Calculations on C$_{2}$H$_{5}$ on F-precovered Mo(110) (10.7 F/nm²) (1.12 nm² cell) with rev-vdW-DF2 (remark: the layer rearranges into a higher form than its reference, and a lower one may exist; the layer has a lower arrangement that the search missed) yield a closest C(ads)–Mo(surf) contact of 2.29 angstrom, a closest H(ads)–Mo(surf) contact of 2.01 angstrom, a longest C–H bond in the adsorbed species of 1.16 angstrom and a carbon–carbon bond length in the adsorbate of 1.51 angstrom.